Q: What does HSE12 give for a 2D sheet of Ca2 In2 S5 (remark: doubtful: the run may have ended in a false, metastable or unconverged electronic or spin state)?
A: The ionization energy is 6.39 eV.

Q: What does r2SCAN+D3(BJ) give for a sheet of HfSSe (two layers, parallel, Se over S) (remark: doubtful)?
A: The ionization energy is 6.01 eV.

Task: estimate the HISS result for a 2D sheet of B1 Se1 (bilayer, parallel stacking, Se over Se).
Answer: ionization energy 6.42 eV

Task: estimate the r2SCAN+rVV10 result for a sheet of In2SeS (remark: doubtful).
Answer: ionization energy 6.37 eV

Q: What does rev-vdW-DF2 give for a 2D sheet of F1 I2 La1 (2L, θ = 180°, I atop F)?
A: The ionization energy is 6.57 eV.

Q: What does r2SCAN+D3(BJ) give for a 2D sheet of As1 Ga1 Si1 Te1 (remark: doubtful)?
A: The ionization energy is 5.66 eV.

Q: What does rev-vdW-DF2 give for a 2D sheet of Bi2 Po3 (180°-twisted bilayer, Po-on-Po stacking)?
A: The ionization energy is 4.84 eV.

Task: estimate the rVV10 result for a 2D sheet of Cl1 Cr1 S1 (bilayer, parallel stacking, Cl over Cl) (remark: doubtful).
Answer: ionization energy 6.44 eV

Task: estimate the rVV10 result for a 2D sheet of Hg1 Se2 Sn1 (remark: doubtful).
Answer: ionization energy 5.09 eV

Q: What does HISS give for a 2D sheet of Ga2 Mg2 S5 (bilayer, parallel stacking, S over S)?
A: The ionization energy is 6.47 eV.

Task: estimate the MGGAC result for a 2D sheet of At2 Sn1 (bilayer, parallel stacking, At over Sn).
Answer: ionization energy 5.61 eV

Task: estimate the DFT (LDA) result for a 2D sheet of Ca1 Cl1 S1 Tl1 (remark: doubtful).
Answer: ionization energy 7.18 eV